Computed values

1. ScAu$_2$Sn (space group P4/mmm, no. 123): AM05 near-Fermi-level density of states (DOS, window half-width ≈ 0.2 eV) 0.528 states/eV per atom, Fermi velocity averaged over the Fermi surface 6.725 10⁵ m/s